Computed values

* InF2 [C2/c, #15]: r²SCAN (remark: without LO-TO splitting) highest Γ-point phonon frequency 540 cm-1
* CuScAs2O7 [C2, #5]: r²SCAN highest polar longitudinal optical phonon frequency 987 cm-1